{"formula": "zinc-blende InP", "sg": "F-43m", "case": "interstitial B", "xc": "r2SCAN+rVV10", "remark": "may include the filling of a band", "B binding energy (one added atom) [eV]": -4.09}
{"formula": "InGaO₃ II", "case": "(101̄0) surface", "xc": "r2SCAN meta-GGA", "γ_surf [J m-2]": 1.16}
{"formula": "Ca₉Ge₅", "sg": "P6₃/m", "xc": "r2SCAN meta-GGA", "total magnetic moment per atom [Bohr magnetons per atom]": 0.00}
{"formula": "Ga2Ge2O7", "sg": "P21/c", "xc": "r2SCAN meta-GGA", "shallow-donor binding energy in the hydrogenic effective-mass approximation [meV]": 54.0, "effective Bohr radius of a hydrogenic donor [Å]": 13.1, "static permittivity ε_s in the screened Coulomb potential of a point charge": 10.3}
{"formula": "Ba₈Ca₇La₈Bi₈CdO₄₈", "sg": "C2/m", "xc": "r2SCANh", "theoretical band-gap energy (incl. SOC) [eV]": 3.44, "density ρ [g/cc]": 6.86, "ΔE vs. competing phases [meV atom⁻¹]": 16}
{"formula": "Ba3ZnB5O10(PO4)", "sg": "Pmn21", "xc": "r2SCAN meta-GGA", "bulk modulus B [GPa]": 81}
{"formula": "Li₃CuO₃", "sg": "P4₂/mnm", "xc": "r2SCAN meta-GGA", "density ρ [g/cc]": 3.29, "ΔE vs. competing phases [meV atom⁻¹]": -44, "cohesive energy [eV/atom]": 4.08, "experiment": "density 3.17 g/cm³ (Li3AuO3 type, powder)"}
{"formula": "NbMn₂ Laves phase", "case": "(101̄2) surface", "xc": "r2SCAN meta-GGA", "γ_surf [J m-2]": 2.47}
{"formula": "SnBrCl", "sg": "Pnma", "xc": "evGW0", "theoretical bandgap [eV]": 4.30}
{"formula": "NaLi₆Sn₂", "sg": "Pnnm", "xc": "r2SCAN+rVV10", "atomic volume [Å³ per atom]": 18.6}
{"formula": "BeTe", "sg": "F4̄3m", "xc": "r2SCAN+rVV10", "total magnetic moment per atom [Bohr magnetons per atom]": 0.00}
{"formula": "PbBiNi₂O₆", "sg": "R3", "xc": "r2SCAN+U, for its lowest face", "surface formation energy per unit area [J m-2]": 0.69, "electron work function [eV]": 4.80}